Sc2Se3, Y substituting for Sc in a sheet, 1 in 14 / r2SCAN+rVV10 / electron affinity: 4.87 eV
CaMg2PBi (space group #156), beryllium dopant on a magnesium site (4-fold site), site fraction 1/18 / r²SCAN / computed widest gap near the Fermi level: 0.949 eV / computed gap between filled and empty levels: 0.949 eV
ordered NaTaSe0.5S1.5 (11-20) (space group #156), 6.8 Å thick / PET-OMAD-S (machine-learned potential) / surface energy: 1.21 J/m2
RbSrCl2Br (1 0 0) (space group #127), 7.6 Å thick / r²SCAN / electron affinity: 1.70 eV
Ti2WPd3Ge3 (space group Amm2), neutral Pd vacancy (site 1 of 2), 36-atom cell / HSE06 / density of states within about 0.4 eV of the Fermi level: 0.472 states/eV per atom
ordered Cd0.25Hg0.75Se0.5Te0.5 (11-20) (space group #160), 11.2 Å thick / r²SCAN / mean distance to the nearest neighbour: 2.695 Å / distance between the film's outermost nuclei: 9.867 Å / shortest distance between two atoms: 2.602 Å
RhSb3S8 (space group #166), ultrathin sheet, 1-layer slab / rev-vdW-DF2 / formation energy: -0.26 eV/atom
CoPt3 (space group Pm-3m), (111) surface, 11.1 Å film / optB88-vdW / density of states within about 0.2 eV of the Fermi level: 1.568 states/eV per atom / spin polarisation near the Fermi level: -42.87 % / largest spin moment on one atom: 2.011 μB
rock-salt zirconium monocarbide, scandium dopant on a zirconium site, site fraction 1/16 / r²SCAN / density of states within about 0.4 eV of the Fermi level: 0.158 states/eV per atom
GaAlNSb (space group #9), neutral nitrogen vacancy, pure-element reservoirs, 40-atom supercell / r2SCAN+D3(BJ)-ATM / formation energy: 2.31 eV
ordered Mg0.375Cd0.25Zn0.375Se (space group #6), gallium dopant on a zinc site (site 2 of 3), site fraction 1/6 / r²SCAN (remark: doubtful: the moment doesn't fit the electron count, so bands are partly filled on this k-mesh) / computed widest gap near the Fermi level: 1.118 eV / computed gap between filled and empty levels: 0.000 eV
MgTi3C (space group #221), neutral magnesium antisite on the titanium site, pure-element reservoirs, 40-atom supercell / r²SCAN / formation energy: 1.31 eV
CuTiGe (11-20) (space group #186), 6.1 Å thick / PET-OMAD-S (machine-learned potential) / surface energy: 1.77 J/m2
TiNb2C2 (space group #15), silicon dopant on a carbon site, site fraction 1/12 / PBEsol / density of states within about 0.4 eV of the Fermi level: 0.538 states/eV per atom
lithium azide (LiN3) (space group #12), magnesium dopant on a lithium site, site fraction 1/12 / M05 (remark: doubtful) / net spin moment of the cell: 0.250 μB / largest spin moment on one atom: 0.017 μB
Mg2Cu3Ga (space group P63/mmc) / TPSS (remark: doubtful: it includes the strain energy of another functional's geometry) / formation energy: -0.21 eV/atom
ordered HfSe1.5Te0.5 (space group #12), neutral oxygen interstitial, pure-element reservoirs, 24-atom supercell / r2SCAN+D3(BJ) (remark: doubtful) / formation energy: -1.65 eV
BaPtZn3 (1 1 0) (space group #36), 8.1 Å thick / MS-PBEl (remark: doubtful) / density of states within about 0.2 eV of the Fermi level: 0.321 states/eV per atom
uranyl metaborate (UB2O6) (space group #15), ultrathin sheet, 1-layer slab / PBEsol+U+D4 / electron affinity: 4.14 eV
LaCr2Si2C (space group #123), neutral oxygen interstitial, pure-element reservoirs, 24-atom supercell / BEEF-vdW (remark: doubtful: it includes the strain energy of another functional's geometry) / formation energy: -1.62 eV
Sr4Mg5La (space group #123) / r²SCAN / density of states within about 0.2 eV of the Fermi level: 0.930 states/eV per atom
Cs2TaBr2Cl2I2 (space group #69) / r2SCAN+SOC (remark: doubtful: a missing or small moment may come from starting with too little spin, or none) / density of states within about 0.4 eV of the Fermi level: 0.601 states/eV per atom
D022 TaPd3, zinc dopant on a palladium site (site 1 of 2), site fraction 1/27 / r²SCAN / density of states within about 0.4 eV of the Fermi level: 0.379 states/eV per atom
antiferrodistortive strontium titanium oxide, fluorine dopant on an oxygen site (6-fold site), site fraction 1/24 / SOGGA (remark: doubtful) / net spin moment of the cell: 0.439 μB / largest spin moment on one atom: 0.071 μB